BaSrPt₂Ga₂Sn₄ (Amm2) by rMS-RPBEl -> density of states within about 0.2 eV of the Fermi level 0.323 states/eV per atom
NaCd₂InSe₃S (Cm) by DFT (PBEsol) -> formation energy -0.7 eV per atom